DFT results

Task: estimate the PET-OMat-S (machine-learned potential) result for ScWO4 (Cmmm) (remark: doubtful: it relaxed to a cell whose proportions differ from the given one's by over 8%; without LO-TO splitting).
Answer: highest zone-center phonon 785 cm-1